Simulation summary

At the DFT (r2SCAN) level, the (112) surface of Ni5GeP (P4/mmm) (no spin) shows an E_vac − EF of 4.95 eV. At the DFT (r2SCAN) level, the (2-1-11) surface of Ti6O (P-31m) shows an E_vac − EF of 3.90 eV. At the r²SCAN+rVV10 level, the (100) L21 Ru2NbAl surface shows an E_vac − EF of 3.70 eV. According to DFT (r2SCAN), the (110) Gd2Zn surface (I4/mmm, No. 139) has an E_vac − EF of 3.57 eV. According to DFT (r2SCAN), the (111) LaMg4Cu2 surface (P4_2/mnm, No. 136) has an E_vac − EF of 3.27 eV. At the DFT (r2SCAN) level, the (10-11) Ta6MnAl6 surface (R-3m, No. 166) shows an E_vac − EF of 4.07 eV. According to DFT-PBEsol, the (11-20) ordered Zr0.25Ti0.75 surface (P6_3/mmc, No. 194) has an E_vac − EF of 3.46 eV. According to DFT (r2SCAN), the (110) Sc6Co2Al surface (Immm, No. 71) has an E_vac − EF of 3.53 eV. According to DFT (r2SCAN), the (111) surface of YHf3 (Pm-3m) has an E_vac − EF of 3.79 eV. At the DFT (r2SCAN) level, the (0001) Zr6O2N surface (P-31m, No. 162) shows an E_vac − EF of 3.83 eV. According to DFT (r2SCAN), the (113) surface of Sc2CuGa8 (P4/mmm) has an E_vac − EF of 4.32 eV. According to DFT (r2SCAN), the (110) surface of PdAl (P213) has an E_vac − EF of 4.61 eV. At the DFT (LDA) level, the (210) Ti2MoIr surface (Fm-3m, No. 225) shows an E_vac − EF of 4.25 eV. At the DFT (r2SCAN) level, the (111) surface of PdZn3 (I4/mmm) shows an E_vac − EF of 4.53 eV. At the DFT (r2SCAN) level, the (100) HfTaSe4 surface (C2/m, No. 12) shows an E_vac − EF of 4.95 eV. At the DFT (r2SCAN) level, the (111) Sr2ScIrO6 surface (C2/m, No. 12) shows an E_vac − EF of 4.89 eV.